Calculations on FeCo$_2$Ni (space group I-4m2, no. 119) with PBEsol yield a unit cell dimension a of 3.492 Å and a unit-cell edge length c of 6.943 Å.